Calculated properties

crystal	symmetry	system	theory	remark	result
gas-phase abstraction ScCp2Cl + CH3 → ScCp2 + CH3Cl	-	-	PW6B95-D3(BJ)//ωB97X-D3(BJ)	the same calculation in ωB97M-V missed its lab check on transition metals' reaction enthalpies	ΔrH(298 K) 130.0 kJ mol⁻¹
rhombohedral LiNbO3 (lithium niobate)	R3c, rhombohedral	(10-10) slab, LiNbO3-type structure, 13.3 Å slab, relaxed in the 1×1 cell, cut between atomic planes 1.13 Å apart, with O outermost on both sides, on one of the slab's two faces, for the Nb atom 1.24 Å below the outermost atom	r2SCAN	a lower magnetic state may have been missed; a lower structure may be missing; may depend on the slab's thickness	out-of-plane displacement Δz from the bulk site (positive outward) -0.18 Å; in-plane shift Δr∥ from the bulk lattice site 0.12 Å; Bader effective charge Q 2.65 e; shortest Nb-O interatomic distance 1.764 Å
Ta4N5	I4/m	Fe on Ta's site	PBEsol on r²SCAN geometries	not checked against measurements	Fe impurity formation energy, referenced to bulk Fe and bulk Ta 3.11 eV
Cu	Fm-3m	Ca on Cu's site	r2SCAN	not checked against measurements	solution energy of Ca relative to bulk Ca 1.40 eV
[Zn(C2H8N2)2(H2O)2]²⁺ + C2H8N2 = [Zn(C2H8N2)3]²⁺ + 2 H2O (aqueous)	-	ligand, in any protonation state: ethylenediamine	PBE0-D3(BJ)/SMD//B3LYP-D4 with no outer waters	the same calculation in ωB97M-V/SMD missed its lab check; the method's mean absolute error on like measurements is 10.0 log units	lg K for complex formation at 25 °C 8.6
gaseous CHI2	-	name: diiodomethyl radical	binary-encounter-Bethe (BEB) theory on G0W0 levels//ωB97X-D3(BJ)	not checked against measurements	total ionization cross section at an incident electron energy of 10 eV 0.304 Å²; total ionization cross section at an incident electron energy of 12 eV 1.70 Å²; total ionization cross section at an incident electron energy of 15 eV 4.12 Å²; total ionization cross section at an incident electron energy of 20 eV 7.45 Å²; total ionization cross section at an incident electron energy of 30 eV 11.3 Å²; total ionization cross section at an incident electron energy of 50 eV 13.5 Å²
non-crystalline Ga2O3	-	Ga atom (with a share of the trapped electrons; neighbours O at 1.81, 1.92 and 1.95 Å; nearest metal Ga at 2.45 Å; 4.79 Å from the defect) at interstitial H (charge -1; as a hydroxyl; nearest metals Ga at 2.4 Å, Ga at 2.5 Å, Ga at 2.7 Å, Ga at 2.9 Å and Ga at 3.2 Å)	r²SCAN ΔSCF	not checked against measurements; a learned potential made the glass; metals trap two of the electrons; includes a lasting rearrangement of the glass; without the cell's charged background, about 0.2 eV higher per unit of positive charge	Ga 2p core-level shift (CLS) from the mean Ga binding energy in the pristine film -0.87 eV
Ni(dmap)2 adsorbed on Al/Ni-terminated NiAl(110) precovered with 11.0 H per nm²	-	1.64 nm² cell, dmap: 1-dimethylamino-2-propoxide	rev-vdW-DF2	this method missed its lab check on clean surfaces	surface binding energy of the adsorbate, Eb (negative if bound) -1.96 eV; change in adsorption energy relative to the clean surface (positive = weaker binding) 0.07 eV
gas-phase protolysis SiCl(CH3)3 + CH3C(O)OH → SiCl(CH3)2(OC(CH3)(O)) + CH4	-	-	transition-state theory with Eckart tunneling on CCSD(T)//ωB97X-D3(BJ)	the same calculation in ωB97M-V missed its lab check on rates	log₁₀[k∞(100 °C)/(cm³ molec⁻¹ s⁻¹)] -36.9; log₁₀[k∞(200 °C)/(cm³ molec⁻¹ s⁻¹)] -32.5; log₁₀[k∞(300 °C)/(cm³ molec⁻¹ s⁻¹)] -29.5; log₁₀[k∞(400 °C)/(cm³ molec⁻¹ s⁻¹)] -27.4
(101)-oriented α-cristobalite SiO2 with a single-silanol surface concentration of 4.9 × 10¹⁴ cm⁻²	-	C atom (bonded to H, 2 C and Sc; C-C 1.41 Å, C-Sc 2.49 Å; one of 10 alike) of intact adsorbed ScCp3, surface coverage 0.61 nm⁻²	PBEsol ΔSCF on r²SCAN+rVV10 geometries	not checked against measurements; partly dissociated, with a bond stretched by over 18%	core-level C 1s binding-energy shift (relative to C bonded to H, 2 C and Sc in gaseous ScCp3) -0.33 eV
alpha-aluminum oxide	-	Tc_Al defect, charge -1, spin 1/2, about C3 symmetry, nucleus: Tc with 6 O at 2.07 to 2.10 Å, part of the defect and with the most spin	r²SCAN on HSE06 geometries	-	Voronoi atomic spin population ρ 0.816 electrons
uncovered (111) face of CoSi2 with a terminal silicon–cobalt–silicon trilayer	-	Cl atom (bonded to W, and to Si of the surface; one of 3 alike) of intact adsorbed WCl5, surface coverage 0.91 nm⁻²	r²SCAN on r²SCAN+rVV10 geometries	may be in another magnetic state; at best metastable, as a reacted form is lower	Cl Bader charge (ground state) -0.62 e; net Bader charge of the core-ionized chlorine atom, core-hole charge included -0.06 e; increase in the adsorbate's Bader electron population with the core hole (an overestimate of the charge transfer) 0.63
HfZrO4 (HZO)	Pc, monoclinic	W_Hf-V_O complex, polar orthorhombic phase, Hf and Zr in alternate (001) planes, charge 0, spin 1, on the O site with 2 Hf and 2 Zr at a mean 2.19 Å, about C1 symmetry, nucleus: W with 6 O at 2.07 to 2.17 Å, part of the defect and with the most spin	HSE06	-	Voronoi atomic spin population ρ 1.635 electrons; PAW-sphere s spin population of the atom 0.090 electrons; p-orbital spin population in the atom's PAW sphere 0.005 electrons; atomic d spin population ρd (PAW sphere) 1.490 electrons; atomic f spin population ρf (PAW sphere) 0.001 electrons
bare Si(111) reconstructed 2×2 with adatoms and rest atoms	-	C atom (bonded to H and 2 C, and to Si of the surface) of intact adsorbed pyridine, surface coverage 0.65 nm⁻²	PBEsol ΔSCF on r²SCAN+rVV10 geometries	the real surface's full reconstruction is left out	binding energy Eb of the carbon 1s level with respect to the vacuum level of the surface without adsorbates (calibrated to one measured line) 289.20 eV
β-silicon nitride	-	Hf_Si-V_N complex, 3-fold Si-coordinated N site, mean distance 1.73 Å, total magnetic moment 1 μB for q = +2 and 0 μB for q = +1	DD-r²SCAN	one charge is never the lowest (negative U); one vibration describes it poorly; such values missed their lab check	energy of the effective phonon mode at charge +2, 1D configuration coordinate for the +2/+1 transition 24 meV; Huang–Rhys factor for lattice relaxation after the charge-state change +2 → +1, evaluated in charge state +1 45; energy of the effective phonon mode at charge +1, 1D configuration coordinate for the +2/+1 transition 35 meV; PL FWHM (0 K, electron capture, initial charge +2) 0.49 eV
an extra W atom in porous organosilicate glass (SiCOH) with two methyl groups to three Si	-	charge +1, Fermi level at mid-gap, mean over cells' lowest sites	HSE06 on r²SCAN geometries	not checked against measurements; the glass is a bond-switching model	E_sol vs. isolated W atom -2.17 eV
4H-silicon carbide	-	P_C-C_i complex, hexagonal C site, spin moment 1 μB in charge state 0 and 0 μB in charge state -1	HSE06	such energies were too low in their lab check	vertical emission energy for radiative capture of an electron by the defect in charge state 0 0.46 eV; vertical optical ionization energy, electron to the conduction band, initial charge state -1 1.25 eV; Eem for hole capture at q = -1 (vertical, if radiative) 1.89 eV; optical ionization energy (vertical) for hole detrapping from charge 0 2.68 eV
polar orthorhombic (Pca21) HfO2 with Gd on 6.25% of the cation sites and compensating vacancies on 1.56% of the O sites	-	(111) film at +2% biaxial strain, one quasi-random Hf30Gd2O63 cell, uniform polarization reversal through the tetragonal structure	r²SCAN+rVV10	this method missed its lab check; the tetragonal structure is no minimum here, so the path may pass by others; real films switch at far lower fields	ideal coercive field from the steepest point of the switching energy profile, forward 10.3 MV/cm; intrinsic coercive field for backward switching, from the steepest slope of the energy path 10.2 MV/cm
Ti–O bond cleavage in the titanium silicate cluster model Ti(OSiH3)2(OH)–OSiH3 by HF with H3O⁺ in aqueous solution	-	explicit solvation by 3 extra waters, 1 molar etchant in preassociated form, bond from metal to entering group formed first	ωB97M-V/C-PCM//B3LYP-D4	this method missed its lab check; in ωB97M-V/SMD it lies below a neighboring minimum, so is no barrier from that side; includes the metal's uptake of water; the metal may hold too few waters; forms with a further bridge, which can be much lower, were left out	ΔG‡(TS2, H transfer) measured from the separated reactants at 25 °C -29.8 kJ mol⁻¹
rhombohedral bismuth telluride	R-3m, rhombohedral	H_Te defect, Wyckoff site 6c, coordinated by 3 Bi and 2 Te at an average distance of 3.36 Å, under the growth conditions most favorable for the defect, Δμ_H = -0.71 eV and Δμ_Te = -0.45 eV relative to the elements	r²SCAN+rVV10 with HSE06 band edges	not checked against measurements	ΔEf(q = +1) with the Fermi energy at the VBM 1.66 eV; ΔEf(q = 0) with the Fermi energy at the VBM 2.44 eV; ΔEf(q = -1) with the Fermi energy at the VBM 3.02 eV; ΔEf(q = -2) with the Fermi energy at the VBM 3.82 eV; ΔEf(q = -3) with the Fermi energy at the VBM 3.98 eV; formation energy (EF = Eg/2) 2.08 eV
zinc-blende GaAs	F-43m	Se migration by the vacancy mechanism, path: the lowest for long-range travel, on As's site, paired with a vacancy of As, charge -2	r2SCAN	a rival form or path lies close; this method missed its lab check	diffusion barrier at -1.5% volume change under isotropic (hydrostatic) strain 3.081 eV; diffusion barrier at +1.5% volume change under isotropic (hydrostatic) strain 3.213 eV; migration energy at -2% biaxial strain in the (001) plane for the most favorable orientation 2.911 eV; migration energy at +2% biaxial strain in the (001) plane for the most favorable orientation 3.079 eV; minimum hopping barrier among orientations at ε = -1% under uniaxial stress σ ∥ [110] 3.048 eV; minimum hopping barrier among orientations at ε = +1% under uniaxial stress σ ∥ [110] 3.082 eV
zinc-blende-type AlN alloyed with B and Lu at cation fractions of 16.7% and 16.7%, respectively	-	0 GPa, Al32B8Lu8N48 quasirandom supercell, single configuration	r²SCAN+rVV10	not checked against measurements	lattice constant a 4.399 Å
single Hf adatom at a close-packed step of Nb(110)	-	-	transition-state theory on r²SCAN+rVV10 with PBEsol's prefactor	this method missed its lab check on barriers; the program warned about an electronic state; the slab's magnetism may be an artefact	per-path rate constant for interlayer hopping down the step at 25 °C 2.8e-13 s⁻¹; per-path rate constant for interlayer hopping down the step at 100 °C 2.6e-08 s⁻¹; per-path rate constant for interlayer hopping down the step at 250 °C 0.012 s⁻¹; per-path rate constant for interlayer hopping down the step at 400 °C 16 s⁻¹
HfO2(-111) (monoclinic, hydroxylated, terminal OH 2.3/nm², bridging OH 2.3/nm²)	-	band of the O-H stretch of hydrogen-bonded OH bonded to two Hf (2 modes per cell) at the reacting site before the step O-H* + MoF6 → O-MoF5* + HF, slab model with a cell area of 1.3 nm²	rev-vdW-DF2	other bonds also changed, which the equation doesn't show	mean length of the bonds involved in the stretch 1.012 Å
the reaction CO2* → CO* + O* on Al-terminated D023-ZrAl3(110)	-	-	rev-vdW-DF2	-	TS O···C distance (bond cleavage) 1.71 Å; magnitude of the imaginary frequency at the transition state in the rigid-slab approximation 236 1/cm; net Bader charge of the adsorbate at the transition state -2.78 e; zero-point energy contribution to the forward activation barrier -0.06 eV
In-Ga-Zn oxide (amorphous, 1:1:4 metal atomic ratio)	-	O atom (neighbours Ga at 1.86 Å (which has 4 O), Zn at 1.95 Å (4 O), Zn at 1.95 Å (4 O)), no defects, quench #5, broadening = 1 eV, energy calibrated to expt. ZnO peak	r²SCAN with a full core hole	such values missed their lab check; a learned potential made the glass	onset energy of the oxygen K-edge NEXAFS spectrum at the 0.25 Mb level 532.04 eV; O K-edge absorption centroid position in the 528–548 eV window 538.48 eV; energy of the 1st of 2 peaks in the oxygen K-edge X-ray absorption spectrum 534.3 eV; energy of the 2nd of 2 peaks in the O K-edge XANES 536.5 eV
x = 1.75 composition of a-SiOₓ modeled by Si40O70	-	reaction Si-O + H2 → Si-H + H-O of one molecule with one Si-O bond, one Si–O–Si linkage of 135° picked for low TS energy, reacting bond 1.65 Å, with 3 O and 1 Si on the attacked Si and 2 Si on the leaving O	r²SCAN+rVV10	the glass is a bond-switching model	ZPE correction to the energy of the reactant complex (relative to the isolated molecule and pristine glass) 0.05 eV; ZPE correction to the barrier measured from the separated reactants (free gas and empty glass) 0.09 eV; ΔE_ZPE for the reaction (starting from the free gas and the empty glass) 0.25 eV
In-Ga-Zn oxide (amorphous, 1:3:2 metal atomic ratio)	-	O atom (bonded to 1 In and 2 Zn; 2.85 Å from the defect) at an O vacancy (charge 0; the missing O was bonded to 2 In, 1 Ga and 1 Zn; nearest metals In at 1.8 Å, Zn at 1.9 Å, In at 2.3 Å, Zn at 3.2 Å and Ga at 3.2 Å)	HSE06 on r²SCAN geometries	such values missed their lab check; a learned potential made the glass; includes a lasting rearrangement of the glass	oxygen-17 quadrupolar coupling C_Q 4.38 MHz
O vacancy with added N near the interface of HfO2/SiO2 on Si(001)	-	d = 0.1 Å from interface 1 (upper Si(001)/a-SiO2 interface) into amorphous SiO2	HSE06	one site in one model; not checked against measurements	binding energy of N relative to a free N atom (positive if bound), charge state 0 before and after binding 5.03 eV; binding energy of N relative to a free N atom (positive if bound), charge state -1 before and after binding 7.79 eV; energy required to remove N as a free atom with EF at the top of the Si valence band 5.38 eV; N binding energy with respect to the isolated atom, Fermi energy at the centre of the Si band gap (positive if binding is favourable) 5.22 eV; N detachment energy to a free atom (electron chemical potential at the Si conduction band bottom, positive if bound) 5.79 eV
CdTe (F-43m) with Li on 1.56% of the Cd sites (2.3×10²⁰ cm⁻³)	-	periodic array of neutral dopants, at the undoped r2SCAN+rVV10 lattice, no spin-orbit coupling	TASK on r²SCAN geometries	not checked against measurements	band velocity at EF normalised to the undoped value after correction for band folding by the dopant array 0.97; retained spectral weight (unfolded band, Fermi surface) 97 %; Li band character at EF 0.1 %; Fermi-surface band character from the original atom on the dopant site, before substitution 0.3 %
In-Ga-Zn oxide (amorphous, 2:1:3 metal atomic ratio)	-	Zn atom (bonded to 3 O; 3.77 Å from the defect) at an O vacancy holding two H (charge +2; as one H on metal and a hydroxyl; the missing O was bonded to 3 In and 1 Zn; nearest metals In at 2.1 Å, In at 2.1 Å, Zn at 2.5 Å, In at 2.6 Å and Zn at 3.2 Å)	HSE06 on r²SCAN geometries	such values missed their lab check; a learned potential made the glass	⁶⁷Zn quadrupolar coupling constant C_Q 51.3 MHz
In-Zn-O in the amorphous phase (In:Zn at. ratio 5:1)	-	O atom (bonded to 4 In; 2.88 Å from the defect) at an O vacancy holding one H (charge +1; as H on metal; the missing O was bonded to 4 In; nearest metals In at 2.0 Å, In at 2.4 Å, In at 2.5 Å, In at 2.7 Å and Zn at 3.1 Å)	HSE06 on r²SCAN geometries	such values missed their lab check; a learned potential made the glass; the sign means little, as η is near 1	oxygen-17 quadrupolar coupling C_Q 2.82 MHz